Computed values

Au3Cu8 (space group C2/m) / r2SCAN / density of states within about 0.4 eV of the Fermi energy: 0.287 states/eV per atom
ordered Hf0.25Ti0.75MoC2 (space group P2/m), neutral C monovacancy (VC) (site 1 of 3), 32-atom cell / HSE06 / density of states within about 0.4 eV of the Fermi energy: 0.256 states/eV per atom
MgZr6Bi2 (space group P31m) / r2SCAN+SOC / density of states within about 0.4 eV of the Fermi energy: 0.730 states/eV per atom
Mg4SnSb (space group P4/mmm), neutral Sb-on-Sn antisite, 48-atom cell / PBEsol (remark: doubtful) / density of states within about 0.4 eV of the Fermi energy: 0.404 states/eV per atom
ScRhIn5 (space group P4/mmm), neutral Rh monovacancy (VRh), 28-atom cell / r2SCAN+D3(BJ) / density of states within about 0.4 eV of the Fermi energy: 0.362 states/eV per atom
Ba2Ga7Sn (space group P-4m2), neutral Ga interstitial, 30-atom cell / r2SCAN+SOC / density of states within about 0.4 eV of the Fermi energy: 0.268 states/eV per atom
Zr8Ga4BC3 (space group R-3m) / r2SCAN+SOC / density of states within about 0.4 eV of the Fermi energy: 0.404 states/eV per atom
RuAgSn4 (space group Fmmm), neutral Ru interstitial, 24-atom cell / PBEsol / density of states within about 0.4 eV of the Fermi energy: 0.359 states/eV per atom
Ti5C4O (space group R-3m) / HISS / density of states within about 0.4 eV of the Fermi energy: 0.275 states/eV per atom
PtAg15 (space group P-6m2) / v2-sregTM / density of states within about 0.4 eV of the Fermi energy: 0.303 states/eV per atom
Sn6AsP2Se6 (space group C2/m) / rev-vdW-DF2 / density of states within about 0.4 eV of the Fermi energy: 0.277 states/eV per atom / enthalpy of mixing ΔH_mix from the R-3m end members Sn2PSe2 and Sn2AsSe2: 1.302 meV per atom
Mg2RhAl3 (space group P63/mmc) / LDA / density of states within about 0.4 eV of the Fermi energy: 0.400 states/eV per atom
Y3Pt8Cu (space group Cm), neutral Y-on-Pt antisite (site 1 of 4), 36-atom cell / PBEsol / density of states within about 0.4 eV of the Fermi energy: 0.534 states/eV per atom
CoNi3Ge4 (space group Pm), neutral Co vacancy, 32-atom cell / HSE06 / density of states within about 0.4 eV of the Fermi energy: 0.222 states/eV per atom
Ba2Mg3Ag (space group R-3m), neutral Ag monovacancy (VAg), 24-atom cell / LDA / density of states within about 0.4 eV of the Fermi energy: 0.895 states/eV per atom
Cd5STe4 (space group C2/m) / PBEsol / density of states within about 0.4 eV of the Fermi energy: 0.332 states/eV per atom
Zr2Ti3Al (space group P-62c) / r2SCAN / density of states within about 0.4 eV of the Fermi energy: 1.128 states/eV per atom
AlB2-type YB2 (space group P6/mmm), Lu substituting for Y, 1 in 8 / r2SCAN / density of states within about 0.4 eV of the Fermi energy: 0.281 states/eV per atom
ordered In1.5Al0.5NP (space group P3m1) / r2SCAN / density of states within about 0.4 eV of the Fermi energy: 0.061 states/eV per atom
Co8Pt (space group I4/mmm), neutral H in an interstitial position (H_i), 27-atom cell / r2SCAN+rVV10 / density of states within about 0.4 eV of the Fermi energy: 0.784 states/eV per atom / spin polarization around the Fermi energy: -68.85 % / total spin moment per cell: 46.24 Bohr magnetons / maximum atom-resolved spin moment: 2.006 Bohr magnetons
Hf2IrNi3Si4 (space group P-4m2), vanadium at the Hf position, 1 in 8 / HSEsol / density of states within about 0.4 eV of the Fermi energy: 0.235 states/eV per atom / spin polarization around the Fermi energy: 5.20 % / total spin moment per cell: 1.795 Bohr magnetons / maximum atom-resolved spin moment: 2.272 Bohr magnetons
TiNiCuZn (space group F-43m), Fe at the Cu position (FeCu), 1 in 8 / r2SCAN+rVV10 / density of states within about 0.4 eV of the Fermi energy: 0.621 states/eV per atom
PtPd9Sn2 (space group P4/mmm), Si at the Sn position (SiSn), 1 in 8 / HSE06 / density of states within about 0.4 eV of the Fermi energy: 0.504 states/eV per atom
Pd6SnBi2 (space group Cm), As at the Sn position (AsSn), 1 in 4 / r2SCAN / density of states within about 0.4 eV of the Fermi energy: 0.357 states/eV per atom
low-temperature orthorhombic La2NiO4, P at the O position (PO) (next to 2 Ni), 12.5% P / PBEsol / density of states within about 0.4 eV of the Fermi energy: 0.403 states/eV per atom / spin polarization around the Fermi energy: -20.97 % / total spin moment per cell: 1.275 Bohr magnetons / maximum atom-resolved spin moment: 0.406 Bohr magnetons
ZrTe3 (space group P21/m), Ti at the Zr position (TiZr), 1 in 8 / HSE06+D3(BJ) / density of states within about 0.4 eV of the Fermi energy: 0.220 states/eV per atom
NbSe2 (space group P63/mmc), Ti at the Nb position (TiNb) (site 2 of 2), 8.33% Ti / r2SCAN+rVV10 / density of states within about 0.4 eV of the Fermi energy: 0.456 states/eV per atom / spin polarization around the Fermi energy: -3.13 % / total spin moment per cell: 4.667 Bohr magnetons / maximum atom-resolved spin moment: 0.590 Bohr magnetons
TiW7 (space group P-4m2), Nb at the Ti position (NbTi), 1 in 4 / PBEsol / density of states within about 0.4 eV of the Fermi energy: 0.613 states/eV per atom
BaLaSiGe (space group Cmc21) / PBEsol / density of states within about 0.4 eV of the Fermi energy: 0.671 states/eV per atom / enthalpy of mixing ΔH_mix from the Cmcm end members BaLaSi2 and BaLaGe2: 7.412 meV per atom
HfNbV2C4 (space group R3m), Mn at the vanadium position (Mn_V) (site 1 of 4), 8.33% Mn / r2SCAN+rVV10 / density of states within about 0.4 eV of the Fermi energy: 0.397 states/eV per atom / spin polarization around the Fermi energy: 0.56 % / total spin moment per cell: 2.919 Bohr magnetons / maximum atom-resolved spin moment: 2.621 Bohr magnetons
TiMoS2Se2 (space group P3m1), Br at the S position (BrS) (next to 3 Ti), 1 in 8 / MGGAC / density of states within about 0.4 eV of the Fermi energy: 0.310 states/eV per atom
Cu2SiSe4 (space group I-42m) / PBEsol / density of states within about 0.4 eV of the Fermi energy: 0.636 states/eV per atom